First-principles data

Task: estimate the PBE result for In₃Al₂P₃Sb₂ (Cm).
Answer: mixing enthalpy with respect to Cm In₅P₃Sb₂ and Cm Al₅P₃Sb₂ 12.06 meV per atom

Q: What does PBEsol give for Al3In2P3Sb2 (Cm)?
A: The mixing enthalpy with respect to Cm In₅P₃Sb₂ and Cm Al₅P₃Sb₂ is 18.01 meV per atom.